DFT results

rVV10 gives S substituting for Se (site 4 of 5) in Hf3V2Se10 (P-1) (1 in 20) (remark: doubtful: the cells may differ in a second way, such as a distortion that only some of them made, so their differences needn't come from the stated change) a density of states within about 0.4 eV of the Fermi level of 0.434 states/eV per atom, a spin polarisation near the Fermi level of 64.97 %, a net spin moment of the cell of 4.497 μB and a largest spin moment on one atom of 1.294 μB.
r2SCAN meta-GGA predicts that Zr2RuGa3 (P63/mmc) has a density of states within about 0.4 eV of the Fermi level of 0.657 states/eV per atom.
GGA-PBEsol predicts that ordered Ca2NBr0.5I0.5 (11-20) (R-3m) (3.7 Å thick film) has a surface energy of 0.52 J/m².
GGA-PBEsol predicts that Nb8Mn5Fe3 (Pm-3m) has a volume of 13.9 Å³ per atom.
r2SCAN meta-GGA predicts that the (001) surface of Cs2AgCl (Cmcm) (14.6 Å film) has a mean distance to the nearest neighbour of 3.291 Å, a distance between the film's outermost nuclei of 12.79 Å and a shortest distance between two atoms of 2.879 Å.
GGA-PBEsol gives H_{N} in CrNbCN (P4/mmm) (1 of 8 replaced) a substitution energy of 0.96 eV.
r2SCAN meta-GGA gives Ge_{V} (site 1 of 2) in barium metavanadate (C222) (1 of 6 replaced) a calculated widest gap near the Fermi level of 2.210 eV and a calculated gap between filled and empty levels of 0.848 eV.
GGA-PBEsol gives the (110) surface of MnFeAs (F-43m) (5.7 Å film) (remark: doubtful) a magnetic moment of 0.62 μB per atom.
HSE06 hybrid DFT predicts that neutral S_{Se} (site 1 of 2) in Cd6SSe5 (P31m) (36 atoms per supercell) has a calculated widest gap near the Fermi level of 1.633 eV and a calculated gap between filled and empty levels of 1.633 eV.
DFT-LDA predicts that AgAuNi6In2 (Cm) has a density of states within about 0.4 eV of the Fermi level of 1.028 states/eV per atom and an energy of mixing from AgNi3In and AuNi3In in the P-1 structure of -3.475 meV/atom.
GGA-PBEsol predicts that Al_{In} in Ti3InS6 (R-3) (1 of 4 replaced) has a density of states within about 0.4 eV of the Fermi level of 0.527 states/eV per atom.
rMS-RPBEl predicts that CaCu4Zn4 (100) (I4/m) (8.2 Å thick film) has a density of states within about 0.2 eV of the Fermi level of 0.324 states/eV per atom.
MACE-MPA-0 (machine-learned potential) predicts that Mg substituting for Ag in Na2AgSbCl6 (R3) (1 in 4) has a substitution energy of -2.42 eV.
HISS gives PdSi2P3 (Imm2) a density of states within about 0.4 eV of the Fermi level of 0.085 states/eV per atom.
r2SCAN meta-GGA gives Y2PtIn (P4/mmm) a density of states within about 0.2 eV of the Fermi level of 0.557 states/eV per atom and a mean Fermi velocity of 5.365 10⁵ m/s.
AM05 predicts that H_{O} (site 4 of 5) in lanthanum oxyorthosilicate (P21/c) (1 of 40 replaced) has a net spin moment of the cell of 1 μB and a largest spin moment on one atom of 0.155 μB.